1. electron-impact fragmentation of CFI gas into the cation CI⁺ and the atomic anion F⁻: CCSD(T)//ωB97X-D3(BJ) (remark: not checked against measurements) thermochemical threshold energy at 0 K 9.90 eV
2. dissociative ionization of gaseous Al(O2CH) by electron impact yielding Al⁺ + O2CH + 2 e⁻: B2GP-PLYP-D3(BJ)//ωB97X-D3(BJ) (remark: not checked against measurements) thermochemical threshold energy at 0 K 11.37 eV